| Formula | Symmetry | Functional | Calculated band gap [eV] |
|---|---|---|---|
| Cs<sub>2</sub>PbB<sub>6</sub>O<sub>12</sub> | R-3, #148 | HSE06 hybrid DFT | 4.79 |